First-principles data

- Cl-covered Cu(100) (θ = 0.5 ML, fourfold hollow, c(2×2)), reaction Mo(CO)6 → Mo(CO)5* + CO* (and then CO leaves to the gas), at a gas pressure of 10 Pa, in a 1.01 nm² simulation cell: transition-state theory on rev-vdW-DF2//r²SCAN+rVV10 (remark: this method missed its lab check on sticking probabilities; an upper limit) log10 of the net rate per site in s⁻¹, ignoring competing reactions (150 °C) -13.8, log10 of the net rate per site in s⁻¹, ignoring competing reactions (250 °C) -11.0, log10 of the net rate per site in s⁻¹, ignoring competing reactions (350 °C) -9.1, log10 of the net rate per site in s⁻¹, ignoring competing reactions (450 °C) -7.7
- rutile SnO2(110) terminated by 4.7 terminal and 4.7 bridging OH groups per nm², reaction O-[C3H9Si]* + Ru(EtCp)2 → O-Ru(EtCp)* + [C3H9Si]EtCp (Ru(EtCp)2 = bis(ethylcyclopentadienyl)ruthenium) at a full inhibitor layer of (dimethylamino)trimethylsilane (bound by SiMe3(NMe2) + H* → SiC3H9* + C2H7N; 2.3 per nm²), at a gas pressure of 10 Pa, in a 1.29 nm² simulation cell: transition-state theory on rev-vdW-DF2//r²SCAN+rVV10 (remark: not checked against measurements; from a constrained structure, not a true saddle; sensitive to the slab's thickness; with estimated vibrations) log10 of the rate constant of the reaction from the adsorbed state in s⁻¹ (250 °C) -39.9
- Si(110) slab with one H adsorbed on each Si atom of the top layer, RuO4 adsorbed, at a gas pressure of 10 Pa, in a 1.25 nm² simulation cell: transition-state theory on HSE06-D3(BJ)//r²SCAN+rVV10 (remark: not checked against measurements; a lower, reacted state exists; an electron probably moves on adsorption) log10 of the equilibrium fractional coverage by the intact molecule, ignoring reactions (250 °C) -8.2
- amorphous Al2O3 with 7.2 OH per nm², reaction O-[C8H11O2Si]* + MoCl5 → O-MoCl4* + [C8H11O2Si]Cl at a full inhibitor layer of trimethoxy(phenyl)silane (bound by SiPh(OMe)3 + H* → SiC8H11O2* + CH4O; 1.8 per nm²), 1.11 nm² cell: optB88-vdW//r²SCAN+rVV10 (remark: not checked against measurements; an unconfirmed saddle; one patch of a glass that a learned potential made; the slab has a lower form) transition-state energy (relative to the separated reactants) -0.10 eV, activation barrier (from the adsorbed state) 0.98 eV
- a-HfO2 (6.7 OH/nm²), reaction [C6H6N]* + GaCl3 → Cl* + [C6H6N]GaCl2 at a full inhibitor layer of aniline (bound by aniline + OH* → C6H6N* + H2O; 4.2 per nm²), less one molecule per cell,, surface cell area 1.19 nm²: HSE06-D3(BJ)//r²SCAN+rVV10 (remark: not checked against measurements; in the adsorbed product the ligand only bridges to the surface; one patch of a glass that a learned potential made) reaction energy (from the separated reactants to the adsorbed products) -1.07 eV
- methylated amorphous SiO2 (a model of SiOCH), with 2.8 Si-CH3 and 1.4 OH per nm², reaction O-H* + TiI4 → O-TiI3* + HI at a full inhibitor layer of (dimethylamino)trimethylsilane (bound by SiMe3(NMe2) + H* → SiC3H9* + C2H7N; 0.7 per nm²), 1.45 nm² cell: HSE06-D3(BJ)//r²SCAN+rVV10 (remark: not checked against measurements; one patch of a glass that a learned potential made; the slab may have a lower form) transition-state energy (relative to the separated reactants) 0.20 eV, activation barrier (from the adsorbed state) 1.15 eV, shift of the transition-state energy by the inhibitor (inhibited less uninhibited surface, each at its best site) 0.58 eV, reaction energy (from the separated reactants to the adsorbed products) -0.39 eV, reaction energy (from the separated reactants to the separated products) 0.15 eV
- amorphous Si2N2O with surface coverages of 1.7 nm⁻² for NH2, 3.4 nm⁻² for OH and 3.4 nm⁻² for NH, tetrakis(dimethylamido)hafnium adsorbed on a full inhibitor layer of (dimethylamino)trimethylsilane (bound by SiMe3(NMe2) + H* → SiC3H9* + C2H7N; 2.5 per nm²), less one molecule per cell,, surface cell area 1.18 nm²: transition-state theory on ωB97M-V//r²SCAN+rVV10 (remark: not checked against measurements; one patch of a glass that a learned potential made; the slab has a lower form; with estimated vibrations) Arrhenius activation energy of molecular desorption (250 °C) 0.83 eV, log10 of the rate constant of molecular desorption in s⁻¹ (150 °C) 9.2, log10 of the rate constant of molecular desorption in s⁻¹ (250 °C) 11.1, log10 of the rate constant of molecular desorption in s⁻¹ (350 °C) 12.4
- β-Si3N4(0001) with 6.0 OH and 6.0 NH per nm², carrying the product of O-H* + MoCp2H2 → O-MoH(C5H5)2* + H2, reaction MoH(C5H5)2* + H2 → MoH2(C5H5)2* + H* (with that H on an atom that held the fragment, and then MoC10H12 leaves to the gas), surface cell area 1.50 nm²: ωB97M-V//r²SCAN+rVV10 (remark: not checked against measurements; the slab has a lower form) activation barrier (from the adsorbed state) 1.54 eV, transition-state energy (relative to the separated reactants) 1.45 eV, reaction energy (from the separated reactants to the adsorbed products) -0.41 eV, reaction energy (from the separated reactants to the separated products) 0.59 eV, desorption energy of the gaseous product 1.00 eV
- clean tungsten (110) surface, reaction Mo(cht)(CO)3 → Mo(cht)(CO)2* + CO* (Mo(cht)(CO)3 = tricarbonyl(cycloheptatriene)molybdenum) at a full inhibitor layer of ethanol (bound by EtOH → C2H5O* + ½ H2; 6.7 per nm²), less one molecule per cell,, at a gas pressure of 10 Pa, in a 1.48 nm² simulation cell: transition-state theory on optB88-vdW//r²SCAN+rVV10 (remark: not checked against measurements; a higher saddle may lie on the way; a spectator ligand has slipped on or left its metal; from a constrained structure, not a true saddle; the reference layer relaxed to a lower form; with estimated vibrations) log10 of the net rate per site in s⁻¹, ignoring competing reactions (150 °C) -26.0, log10 of the net rate per site in s⁻¹, ignoring competing reactions (250 °C) -21.9, log10 of the net rate per site in s⁻¹, ignoring competing reactions (350 °C) -19.0
- clean tantalum (110) surface, reaction MoCl5 → MoCl4* + Cl* at a full inhibitor layer of aniline (bound by aniline → C6H6N* + ½ H2; 2.4 per nm²), at a gas pressure of 10 Pa, in a 1.23 nm² simulation cell: transition-state theory on rev-vdW-DF2//r²SCAN+rVV10 (remark: not checked against measurements; a product has no bond to the surface, and might desorb; the adsorbed precursor is ionized, so this holds only at about one per cell; the product can fall back, so it assumes a further step that takes 1 s; with estimated vibrations) log10 of the net rate per site in s⁻¹, ignoring competing reactions (250 °C) 2.6, log10 of the net rate per site in s⁻¹, ignoring competing reactions (400 °C) -1.4, log10 of the net rate per site in s⁻¹, ignoring competing reactions (550 °C) -3.9
- clean (100)-oriented TiN surface, reaction InMe3 → InMe2* + Me* (InMe3 = trimethylindium) at a full inhibitor layer of aniline (bound by aniline → C6H6N* + ½ H2; 4.5 per nm²), surface cell area 1.78 nm²: rev-vdW-DF2//r²SCAN+rVV10 (remark: not checked against measurements) reaction energy (from the separated reactants to the adsorbed products) 1.95 eV
- bare Mo(110), reaction C5H9O* + H2 → C5H10O + H* at a full inhibitor layer of pivalic acid (bound by tBuCOOH → C5H9O* + O* + ½ H2; 2.6 per nm²), 1.54 nm² cell: r²SCAN+rVV10 H-C distance at the transition state (a bond that the reaction forms) 1.47 Å, H-H distance at the transition state (a bond that the reaction breaks) 2.25 Å, C-Mo distance at the transition state (a bond that the reaction breaks, shortest of 3) 2.25 Å, C-Mo distance at the transition state (a bond that the reaction breaks, longest of 3) 2.49 Å, O-Mo distance at the transition state (a bond that the reaction breaks, shortest of 3) 2.19 Å, O-Mo distance at the transition state (a bond that the reaction breaks, longest of 3) 2.32 Å
- amorphous MoO3 with 4.1 OH per nm² (a model of molybdenum's native oxide), carrying the product of O-H* + Mo(NMe2)4 → O-Mo(NMe2)3* + HNMe2, reaction Mo(NMe2)3* + H2 → MoH(NMe2)2* + HNMe2, 1.46 nm² cell, gas at 10 Pa: transition-state theory on r²SCAN+rVV10 (remark: not checked against measurements; a spin crossing wasn't calculated; a structure isn't fully relaxed; includes a rearrangement of the surface; its electronic state is in doubt; one patch of a glass that a learned potential made; the precursor's own reaction is doubtful) log10 of the net rate per site in s⁻¹, ignoring competing reactions (150 °C) -9.8, log10 of the net rate per site in s⁻¹, ignoring competing reactions (250 °C) -7.5, log10 of the net rate per site in s⁻¹, ignoring competing reactions (350 °C) -6.0, log10 of the net rate per site in s⁻¹, ignoring competing reactions (450 °C) -4.9
- amorphous-like RuO2 layer on Ru(0001) with 3.8 surface OH per nm² (modelling Ru's native oxide), reaction Ru(EtCp)2 → C14H17Ru* + H* (by C-H scission; Ru(EtCp)2 = bis(ethylcyclopentadienyl)ruthenium), at a gas pressure of 10 Pa, in a 1.57 nm² simulation cell: transition-state theory on r²SCAN+rVV10 (remark: this method missed its lab check on sticking probabilities; a by-product's leaving isn't counted; an approximate top, which may be no true saddle; one patch of a glass that a learned potential made; the product can fall back, so it assumes a further step that takes 1 s) log10 of the net rate per site in s⁻¹, ignoring competing reactions (150 °C) 3.7, log10 of the net rate per site in s⁻¹, ignoring competing reactions (250 °C) 3.1, log10 of the net rate per site in s⁻¹, ignoring competing reactions (350 °C) 0.5, log10 of the net rate per site in s⁻¹, ignoring competing reactions (450 °C) -1.6
- hydroxylated m-ZrO2(-111) with 4.5 × 10¹⁴ bridging OH/cm², reaction [C2H5O]* + MoCl5 → Cl* + [C2H5O]MoCl4 at a full inhibitor layer of ethanol (bound by EtOH + OH* → C2H5O* + H2O; 4.5 per nm²), less one molecule per cell,, surface cell area 1.33 nm²: optB88-vdW//r²SCAN+rVV10 (remark: not checked against measurements) reaction energy (from the separated reactants to the separated products) -0.69 eV
- wurtzite CoO(0001) with 5.7 bridging OH per nm² (a model of cobalt's native oxide), MoO2Cl2 adsorbed on a full inhibitor layer of butanethiol (bound by BuSH + OH* → C4H9S* + H2O; 5.7 per nm²), less one molecule per cell,, 1.40 nm² cell, gas at 10 Pa: transition-state theory on r²SCAN+rVV10 (remark: not checked against measurements; it binds more strongly between the inhibitors; rates may be too high at low temperature; with estimated vibrations) log10 of the equilibrium fractional coverage by the intact molecule, ignoring reactions (400 °C) -9.6
- Si0.5Ge0.5(100)-(2×1), with one H on each dimer atom, reaction Si-H* + GeCl4 → Si-GeCl3* + HCl, 1.22 nm² cell, gas at 10 Pa: transition-state theory on optB88-vdW//r²SCAN+rVV10 (remark: r2SCAN+rVV10 missed its lab check on sticking probabilities; one random arrangement of the alloy; other bonds change too; with estimated vibrations) log10 of the net rate per site in s⁻¹, ignoring competing reactions (150 °C) -11.9, log10 of the net rate per site in s⁻¹, ignoring competing reactions (250 °C) -9.6, log10 of the net rate per site in s⁻¹, ignoring competing reactions (350 °C) -7.9, log10 of the net rate per site in s⁻¹, ignoring competing reactions (450 °C) -6.7
- bare Ru(0001), reaction [C2F3O2]* + HfCl4 → Cl* + [C2F3O2]HfCl3* at a full inhibitor layer of CF3COOH (bound by CF3COOH → C2O2F3* + ½ H2; 6.3 per nm²), 1.57 nm² cell: r²SCAN+rVV10 (remark: not checked against measurements; from a constrained structure, not a true saddle; the top may be a constrained point on the way into the layer) transition-state energy (relative to the separated reactants) 1.54 eV